Cd3S2Se in I-4m2 by PBEsol → volume 26 Å³ per atom